First-principles data

* MnO3Tm (Pnma): r2SCAN+U and HSE06 electronic permittivity 4.89, ionic permittivity 12.4, refractive index 2.21, birefringence 0.085, reflectance below the gap 0.142, electronic polarisability 7.42 Å³ per formula unit
* YAg3Se3 (R-3): r²SCAN electronic permittivity 8.23, ionic permittivity 8.89, refractive index 2.87, birefringence 0.220, reflectance below the gap 0.233, electronic polarisability 28.1 Å³ per formula unit
* MnO8Re2 (C2/m): r2SCAN+U+rVV10 and HSE06 electronic permittivity 3.28, ionic permittivity 2.51, refractive index 1.81, birefringence 0.100, reflectance below the gap 0.083, electronic polarisability 16.5 Å³ per formula unit
* BiMnO6Sb (P-31c): HSE electronic permittivity 5.57, refractive index 2.36, birefringence 0.087, reflectance below the gap 0.164, electronic polarisability 16.4 Å³ per formula unit
* InNb3O24P6 (R3): HSE electronic permittivity 3.06, refractive index 1.75, birefringence 0.030, reflectance below the gap 0.074, electronic polarisability 47.4 Å³ per formula unit
* LaO24Y15 (C2): r²SCAN electronic permittivity 3.77, ionic permittivity 9.33, refractive index 1.94, birefringence 0.003, reflectance below the gap 0.103, electronic polarisability 69.4 Å³ per formula unit
* Al2H8Mg (P-3m1): HSE electronic permittivity 2.88, refractive index 1.70, birefringence 0.038, reflectance below the gap 0.067, electronic polarisability 12.3 Å³ per formula unit
* triclinic CaO5Si2: r²SCAN electronic permittivity 3.05, ionic permittivity 6.28, refractive index 1.75, birefringence 0.044, reflectance below the gap 0.074, electronic polarisability 8.00 Å³ per formula unit
* GeO (Pca21): r2SCAN and r2SCAN+rVV10 electronic permittivity 5.13, ionic permittivity 5.10, refractive index 2.26, birefringence 0.021, reflectance below the gap 0.150, electronic polarisability 4.36 Å³ per formula unit [measured: GeO (amorphous): refractive index 1.78]
* F12FeSb2 (P-1): HSE electronic permittivity 2.17, refractive index 1.47, birefringence 0.005, reflectance below the gap 0.037, electronic polarisability 13.1 Å³ per formula unit
* CsVF4 (P2/c): r2SCAN+U and HSE06 electronic permittivity 2.37, ionic permittivity 4.64, refractive index 1.54, birefringence 0.025, reflectance below the gap 0.045, electronic polarisability 7.42 Å³ per formula unit
* LaLiO2 (P21/c): HSE electronic permittivity 3.90, refractive index 1.98, birefringence 0.023, reflectance below the gap 0.108, electronic polarisability 6.15 Å³ per formula unit
* O5Te2 (P21): r²SCAN electronic permittivity 4.27, ionic permittivity 9.70, refractive index 2.07, birefringence 0.278, reflectance below the gap 0.121, electronic polarisability 12.4 Å³ per formula unit
* MgAl2S4 (Pnma): r²SCAN electronic permittivity 4.97, ionic permittivity 4.89, refractive index 2.23, birefringence 0.107, reflectance below the gap 0.145, electronic polarisability 18.3 Å³ per formula unit
* AsMgPSi (Cc): r²SCAN electronic permittivity 8.22, ionic permittivity 2.28, refractive index 2.87, birefringence 0.064, reflectance below the gap 0.233, electronic polarisability 14.9 Å³ per formula unit
* YHSe (P-6m2): HSE electronic permittivity 7.60, refractive index 2.76, birefringence 0.010, reflectance below the gap 0.219, electronic polarisability 8.21 Å³ per formula unit
* stillwellite-type BBaO5P: r²SCAN electronic permittivity 2.76, ionic permittivity 5.05, refractive index 1.66, birefringence 0.029, reflectance below the gap 0.062, electronic polarisability 9.09 Å³ per formula unit
* AgF4Rh (P21/c): r²SCAN electronic permittivity 4.50, ionic permittivity 5.43, refractive index 2.12, birefringence 0.096, reflectance below the gap 0.129, electronic polarisability 10.1 Å³ per formula unit
* O3Tl4 (P21/m): HSE electronic permittivity 7.97, refractive index 2.82, birefringence 0.097, reflectance below the gap 0.227, electronic polarisability 22.5 Å³ per formula unit
* C12H16K2N12O16Zn (C2/m): r2SCAN and r2SCAN+rVV10 electronic permittivity 2.63, ionic permittivity 2.34, refractive index 1.62, birefringence 0.284, reflectance below the gap 0.056, electronic polarisability 46.9 Å³ per formula unit
* F13Na5Zr2 (C2/m): HSE electronic permittivity 1.99, refractive index 1.41, birefringence 0.009, reflectance below the gap 0.029, electronic polarisability 15.6 Å³ per formula unit
* F2Ge (P212121): r2SCAN and r2SCAN+rVV10 electronic permittivity 3.04, ionic permittivity 15.4, refractive index 1.74, birefringence 0.076, reflectance below the gap 0.073, electronic polarisability 4.42 Å³ per formula unit
* Al3CaO7Y (Cmm2): HSE electronic permittivity 2.97, refractive index 1.72, birefringence 0.027, reflectance below the gap 0.070, electronic polarisability 14.1 Å³ per formula unit
* LiPr2OsO6 (P21/c): HSE electronic permittivity 4.68, refractive index 2.16, birefringence 0.052, reflectance below the gap 0.135, electronic polarisability 16.2 Å³ per formula unit